Task: estimate the vdW-DF3-opt2 result for Zr$_{2}$GaN (space group #160).
Answer: electronic density of states near the Fermi level (within about 0.2 eV) 0.403 states/eV per atom and mean magnitude of the group velocity on the Fermi surface 4.304 10⁵ m/s

Task: estimate the MS-PBEl result for AgZr$_{3}$ (space group #187).
Answer: E$_{f}$ 0.0 eV atom⁻¹